Ga2 Sr1 Zn3 in C2/m / DFT-r2SCAN / Zn 3d electron count per atom (filled states) 10 / occupied Zn 3d band center relative to the Fermi level -7.57 eV / Ga 4s electron count per atom (filled states) 1.5 / occupied Ga 4s band center relative to the Fermi level -6.44 eV / Ga 4p electron count per atom (filled states) 3.3 / occupied Ga 4p band center relative to the Fermi level -2.52 eV
As3 Ge1 La1 Rh6 in P-6m2 / DFT-r2SCAN / La 5d electron count per atom (filled states) 2.2 / occupied La 5d band center relative to the Fermi level -3.48 eV / La 4f electron count per atom (filled states) 0.2 / occupied La 4f band center relative to the Fermi level -2.25 eV / Rh 4d electron count per atom (filled states) 8.3 / occupied Rh 4d band center relative to the Fermi level -2.90 eV
F2 K1 O2 V1 in P2_1/m / DFT-r2SCAN / F 2p electron count per atom (filled states) 5.6 / band center ε_2p − E_VBM of occupied F states -2.76 eV
Al4 Cu3 Ga1 La2 in P-4m2 / DFT-r2SCAN / Ga 4s electron count per atom (filled states) 1.0 / occupied Ga 4s band center relative to the Fermi level -6.90 eV / Ga 4p electron count per atom (filled states) 2.4 / occupied Ga 4p band center relative to the Fermi level -3.18 eV / Al 3p electron count per atom (filled states) 2.3 / occupied Al 3p band center relative to the Fermi level -2.67 eV
MnH3C7O3 in P-1 / r²SCAN+rVV10 / O 2p electron count per atom (filled states) 4.4 / band center ε_2p − E_VBM of occupied O states -5.98 eV
Ba2 Pt4 Sn3 Y1 in P-4m2 / DFT-r2SCAN / Sn 5s electron count per atom (filled states) 1.5 / occupied Sn 5s band center relative to the Fermi level -7.68 eV / Sn 5p electron count per atom (filled states) 3.0 / occupied Sn 5p band center relative to the Fermi level -3.02 eV
BaBiCoO4 in P-1 / r²SCAN+U / Co 3d electron count per atom (filled states) 6.9 / band center ε_3d − E_VBM of occupied Co states -4.06 eV / O 2p electron count per atom (filled states) 5.1 / band center ε_2p − E_VBM of occupied O states -2.24 eV
Cs2 F12 Ni3 Pd1 in R-3m / r²SCAN+U / Cs 5p electron count per atom (filled states) 6.0 / band center ε_5p − E_VBM of occupied Cs states -6.24 eV / Ni 3d electron count per atom (filled states) 8.1 / band center ε_3d − E_VBM of occupied Ni states -2.13 eV / Pd 4d electron count per atom (filled states) 7.6 / band center ε_4d − E_VBM of occupied Pd states -4.84 eV
Cu1 Pt1 Sn2 Y1 in I-4m2 / DFT-r2SCAN / Sn 5s electron count per atom (filled states) 1.4 / occupied Sn 5s band center relative to the Fermi level -8.26 eV / Sn 5p electron count per atom (filled states) 3.0 / occupied Sn 5p band center relative to the Fermi level -3.45 eV
C24H24B2O6 in P-1 / r²SCAN+rVV10 / C 2p electron count per atom (filled states) 2.8 / band center ε_2p − E_VBM of occupied C states -5.34 eV / H 1s electron count per atom (filled states) 0.7 / band center ε_1s − E_VBM of occupied H states -5.77 eV / B 2p electron count per atom (filled states) 1.3 / band center ε_2p − E_VBM of occupied B states -5.83 eV
Mn1 Pt4 in I4/m / DFT-r2SCAN / Mn 3d electron count per atom (filled states) 5.5 / occupied Mn 3d band center relative to the Fermi level -3.01 eV / Pt 5d electron count per atom (filled states) 9.0 / occupied Pt 5d band center relative to the Fermi level -3.43 eV
SmBiNi2O6 in R3 / r²SCAN+U / Ni 3d electron count per atom (filled states) 8.2 / band center ε_3d − E_VBM of occupied Ni states -2.53 eV / O 2p electron count per atom (filled states) 5.0 / band center ε_2p − E_VBM of occupied O states -2.63 eV
In1 Li1 Mg1 O3 in Imm2 / DFT-r2SCAN / In 5s electron count per atom (filled states) 0.5 / band center ε_5s − E_VBM of occupied In states -4.76 eV / In 5p electron count per atom (filled states) 0.8 / band center ε_5p − E_VBM of occupied In states -3.01 eV / O 2p electron count per atom (filled states) 5.2 / band center ε_2p − E_VBM of occupied O states -1.74 eV
As2 Cu1 Mg1 O7 in P2_1/c / r²SCAN+U / O 2p electron count per atom (filled states) 5.1 / band center ε_2p − E_VBM of occupied O states -2.56 eV
SrPt3Al9 in R32 / DFT-r2SCAN / Pt 5d electron count per atom (filled states) 9.0 / occupied Pt 5d band center relative to the Fermi level -4.60 eV / Al 3p electron count per atom (filled states) 2.2 / occupied Al 3p band center relative to the Fermi level -3.57 eV
C20H24N2O6 in P-1 / r²SCAN+rVV10 / N 2p electron count per atom (filled states) 3.3 / band center ε_2p − E_VBM of occupied N states -4.04 eV